Simulation summary

Task: estimate the PET-MAD-S 1.6+D3(BJ) (machine-learned potential) result for As$_{5}$In$_{6}$Sb (P3m1).
Answer: volume 29.0 Å³ per atom